DFT results

Crystal, Symmetry, System, Theory, Mean atomic volume [A^3/atom]
Ta2Nb3C5, Immm, -, r2SCAN, 11
trigonal Ge2ScGaS5, "P3m1, trigonal", 4 GPa, rev-vdW-DF2, 19